{"compound": "short-circuited Ru(0001)/Hf0.5Zr0.5O2(111)/Ru(0001) capacitor with a polar Pca2_1 film", "system": "6 cation planes thick, ordered alloy, hcp Ru strained to fit the film, abrupt single-domain model, polarization counted from cubic fluorite, with Y in place of all the outermost cations and 1/2 O removed for each outermost cation at its top interface, polarized away from the top interface, at the interface that the polarization points toward", "method": "r2SCAN+rVV10", "remark": "not checked against measurements", "areal density of Hf(film)–Ru(electrode) contacts [per nm²]": 13.3, "d_min(Hf_film–Ru_electrode) [Å]": 3.02, "average contact length d_avg from hafnium in the film to ruthenium in the electrode [Å]": 3.32}